First-principles data

Within r2SCAN+rVV10, an O atom (bonded to W, and to 3 Mo of the surface) of intact adsorbed WOCl4 on pristine molybdenum (110) substrate (surface concentration Γ = 0.89 nm⁻²) (remark: partly dissociated, with a bond stretched by over 18%; at best metastable, as a reacted form is lower) is found to have an internuclear distance of the oxygen-tungsten bond of 2.10 Å, a minimum adsorbate–substrate bond length d(O–Mo) of 2.13 Å, a d_max(O–Mo_surf) of 2.14 Å and a height above the topmost non-hydrogen atom of the adsorbate-free surface of 1.4 Å. Within HSE06, Ca on Al's site in wurtzite AlN (P63mc) (charge 0, spin 1/2, about Cs symmetry, nucleus: Al with 4 N at 1.88 to 1.90 Å, 3.28 Å from the atom with the most spin, mean of 2 alike) (remark: the isotropic part lacks core polarization) is found to have a ²⁷Al principal hyperfine constant Aii (smallest in magnitude) of -0.14 MHz, an intermediate-magnitude principal component of A(²⁷Al) of -0.22 MHz and a largest-magnitude principal value of the ²⁷Al hyperfine tensor of 1.34 MHz. Within r2SCAN, a Ga atom (bonded to 4 O; 3.45 Å from the defect) at an O vacancy holding two H (charge 0; as two H on metals; the missing O was bonded to 3 Ga; nearest metals Ga at 1.7 Å, Ga at 1.9 Å, Ga at 2.1 Å, Zn at 2.9 Å and Ga at 3.0 Å) in amorphous ternary oxide containing gallium and zinc in a mole ratio of 5 to 1 (remark: not checked against measurements; a learned potential made the glass; with the core hole its sign may differ) is found to have an initial-state Ga 1s binding energy relative to the average for gallium in the defect-free film of 0.37 eV and an initial-state Ga 1s core-level shift (CLS) from the same atom's binding energy in the pristine structure of -0.15 eV. Within HSE06 at r2SCAN's lattice, Al on Y's site next to Si on Y's site in cubic Y2O3 (Ia-3) (charge +1, C1 symmetry, local vibrational mode: the highest of 5, mainly a stretch of O-Si) (remark: its lab check passed, but had no case like this) is found to have a harmonic vibrational frequency of 839 1/cm. One Kr atom in amorphous Al3O3N (at one cell's bottleneck, centred 2 Å from the nearest atom of the undisturbed glass, closest contact Kr to Al 2.44 Å) was studied in PBE0-D3(BJ) on r2SCAN+rVV10 geometries (remark: not checked against measurements; a learned potential made the glass; bonds of the glass change; what the saddle joins is unconfirmed; the top is approximate, as no saddle converged), where its permeation energy barrier ΔE_perm (top of the easiest pathway through the glass, with the free gas as zero) equals 5.69 eV and its migration barrier from the lowest-energy site to the highest saddle point on the most favorable path through the glass equals 3.67 eV. Within LC-ωPBE-D3(BJ)/SMD//B3LYP-D4, the aqueous cleavage of the Si-N bond of Si(NH2)3-N(SiH3)2 (a cluster model of silicon nitride) by water (helped by H3PO4) (3 further explicit waters, etchant at 1 mol/L, an alternative to the lowest path found, associative path) (remark: this method missed its lab check; ωB97M-V's Si-N barriers are far below those from measured etch rates) is found to have a Δ‡G at 25 °C (greatest increase from the reactants or any preceding local minimum) of 63.0 kJ/mol. The band of the skeletal bend at Si bonded to two C, N and O (mixed with the skeletal bend at N bonded to two C and Si; In-O stretch of OH bonded to Ga and In; one mode per cell) at the reacting site before the step O-H* + O-SiMe2(NMe2)* → (O)2SiMe2* + HNMe2 (earlier: SiMe2(NMe2)2 binds at O-H and loses NMe2 as HNMe2) on OH-terminated amorphous InGaZnO4 (6.9 OH nm⁻²) (cell area 1.2 nm²) was studied in PBEsol (remark: not checked against measurements; one small patch, and a learned potential made the glass; less sure, as it couples to atoms that were held), where its infrared intensity per cell for polarization perpendicular to the surface equals 3.6 km/mol. the bimolecular gas-phase exchange Hf(CH3)2F2 + Al(CH3)3 → Hf(CH3)3F + Al(CH3)2F was studied in collision-limit rate theory on PBE0-D3(BJ)//ωB97X-D3(BJ) (remark: not checked against measurements; no saddle was found, and the real rate may be far lower), where its log10 of an upper bound on the high-pressure-limit rate coefficient in cm³ molecule⁻¹ s⁻¹ at 100 °C equals -13.5, its log10 of an upper bound on the high-pressure-limit rate coefficient in cm³ molecule⁻¹ s⁻¹ at 200 °C equals -12.4, its log10 of an upper bound on the high-pressure-limit rate coefficient in cm³ molecule⁻¹ s⁻¹ at 300 °C equals -11.7 and its log10 of an upper bound on the high-pressure-limit rate coefficient in cm³ molecule⁻¹ s⁻¹ at 400 °C equals -11.2. Within r2SCAN, an O atom (bonded to 3 In; 2.88 Å from the defect) at interstitial H (charge +1; as a hydroxyl; nearest metals Zn at 2.4 Å, In at 2.7 Å, In at 2.8 Å, In at 3.0 Å and In at 3.5 Å) in amorphous ternary oxide containing indium and zinc in a mole ratio of 5 to 1 (remark: not checked against measurements; a learned potential made the glass; without the cell's charged background, about 0.2 eV higher per unit of positive charge; with the core hole its sign may differ) is found to have an initial-state O 1s binding energy relative to the average for oxygen in the defect-free film of 0.06 eV and an initial-state O 1s core-level shift (CLS) from the same atom's binding energy in the pristine structure of 0.09 eV. Within PBE0-D3(BJ)/SMD//B3LYP-D4, the combined attack of H3PO4(aq) and H3O⁺(aq) that cleaves the Si–N bond in silicon nitride modeled as the cluster Si(NH2)3-NH2 (3 additional explicit water molecules, 1 M preassociated etchant, associative pathway) (remark: this method missed its lab check; ωB97M-V's Si-N barriers are far below those from measured etch rates) is found to have a Δ‡G at 25 °C (greatest increase from the reactants or any preceding local minimum) of 58.5 kJ/mol and a log10 of the Eyring rate constant per bond (s⁻¹) at 25 °C and 1 M preassociated etchant of 2.5. Within PBEsol, Sb replacing W at a ⟨100⟩ dislocation of edge character in wolfram (Im-3m, no. 229) (⟨100⟩(011) slip system, dislocation line along ⟨011⟩, one defect every 8.9 Å along the dislocation) (remark: the same calculation in r2SCAN missed its lab check) is found to have a defect–dislocation interaction energy, with attraction counted as positive of 2.26 eV. the reaction SiH2Cl2* → SiHCl2* + H* on Si-terminated PtSi(011) (axes b < a < c) precovered with 5.1 F per nm² (1.58 nm² cell) was studied in RPBE//rev-vdW-DF2, where its reverse barrier referenced to the products adsorbed separately equals 0.36 eV.